Computed values

Calculations on InCsSb2As2 in C2 with r²SCAN yield a modulus of rigidity of 12 GPa and a Young's modulus (Y) of 29 GPa.
Calculations on MnCu3 in P63/mmc with r²SCAN yield a modulus of rigidity of 50 GPa and a Young's modulus (Y) of 134 GPa.
With r2SCAN+rVV10, we obtain for TlBiSe2 in Fd-3m a modulus of rigidity of 24 GPa and a Young's modulus (Y) of 61 GPa.
With r2SCAN+rVV10, we obtain for LuAgZn2Te4 in R3m a modulus of rigidity of 20 GPa and a Young's modulus (Y) of 54 GPa.
With r²SCAN, we obtain for LuCl (lutetium monochloride) in P-6m2 a modulus of rigidity of 38 GPa and a Young's modulus (Y) of 92 GPa.
Calculations on Os3P3Te2Se in P2_1/c with r2SCAN+rVV10 yield a modulus of rigidity of 115 GPa and a Young's modulus (Y) of 281 GPa.
With r²SCAN, we obtain for V2Bi24O41 in P222 a modulus of rigidity of 28 GPa and a Young's modulus (Y) of 73 GPa.
Calculations on Mg3GeSb4B4F34 in R3 with r2SCAN+rVV10 yield a modulus of rigidity of 12 GPa and a Young's modulus (Y) of 33 GPa.
With r²SCAN, we obtain for MoV5Ca2Sr4O18 in P4/mmm a modulus of rigidity of 107 GPa and a Young's modulus (Y) of 271 GPa.
With r²SCAN, we obtain for breithauptite (NiSb) in P63/mmc a modulus of rigidity of 59 GPa and a Young's modulus (Y) of 153 GPa.
With r2SCAN+rVV10, we obtain for TbPrTe2 in R-3m a modulus of rigidity of 26 GPa and a Young's modulus (Y) of 69 GPa.
With r2SCAN+rVV10, we obtain for Ca2Na2N in R-3m a modulus of rigidity of 9 GPa and a Young's modulus (Y) of 24 GPa.
Calculations on Al3AuMg6 in P6_3mc with GGA-PBEsol yield a modulus of rigidity of 16 GPa and a Young's modulus (Y) of 44 GPa.
With r²SCAN, we obtain for Zr4NbN5 in I4/m a modulus of rigidity of 155 GPa and a Young's modulus (Y) of 392 GPa.
Calculations on NbHfAlO6 in P2_1/c with r²SCAN yield a modulus of rigidity of 73.6 GPa and a Young's modulus (Y) of 188 GPa.
Calculations on InLiSeS in P3m1 with r²SCAN yield a modulus of rigidity of 13 GPa and a Young's modulus (Y) of 36 GPa.
With r2SCAN+U, we obtain for Ca2VO4 in P21/c a modulus of rigidity of 35 GPa and a Young's modulus (Y) of 93 GPa.
With r2SCAN+U, we obtain for Rh8Fe3CoO16 in P-4m2 a modulus of rigidity of 54 GPa and a Young's modulus (Y) of 147 GPa.
With r²SCAN, we obtain for LiKO in Cmce a modulus of rigidity of 15 GPa and a Young's modulus (Y) of 40 GPa.
Calculations on La2Sr2Ge2O9 in P2_1/c with r²SCAN yield a modulus of rigidity of 43 GPa and a Young's modulus (Y) of 112 GPa.
With r2SCAN+rVV10, we obtain for NdScTe6 in Pm a modulus of rigidity of 11 GPa and a Young's modulus (Y) of 29 GPa.
Calculations on LaAcO2Te in Pmmn with r2SCAN+rVV10 yield a modulus of rigidity of 37 GPa and a Young's modulus (Y) of 94 GPa.
Calculations on BiNa2SbSe4 in C2 with r²SCAN yield a modulus of rigidity of 16 GPa and a Young's modulus (Y) of 39 GPa.
With r2SCAN+U, we obtain for GeV2O4 in Fd-3m a modulus of rigidity of 84 GPa and a Young's modulus (Y) of 219 GPa.
Calculations on Pt2PdBa6 in P-3m1 with r2SCAN+rVV10 yield a modulus of rigidity of 7 GPa and a Young's modulus (Y) of 17 GPa.
With r2SCAN+rVV10, we obtain for InCuGe2N4 in I-4 a modulus of rigidity of 76 GPa and a Young's modulus (Y) of 200 GPa.
Calculations on YI3 (yttrium iodide) in R-3c with r²SCAN yield a modulus of rigidity of 12 GPa and a Young's modulus (Y) of 29 GPa.
With r2SCAN+rVV10, we obtain for LiInSb4 in F222 a modulus of rigidity of 11 GPa and a Young's modulus (Y) of 30 GPa.
With r²SCAN, we obtain for PtPdOs2Zr2Hf2Sb4 in R3m a modulus of rigidity of 69 GPa and a Young's modulus (Y) of 179 GPa.
With r²SCAN, we obtain for ScHfN2 in I41/amd a modulus of rigidity of 190 GPa and a Young's modulus (Y) of 456 GPa.
Calculations on AlYSi in P6_3/mmc with r²SCAN yield a modulus of rigidity of 63 GPa and a Young's modulus (Y) of 153 GPa.
Calculations on MgTb2Ge2 in P4/mbm with r²SCAN yield a modulus of rigidity of 61 GPa and a Young's modulus (Y) of 146 GPa.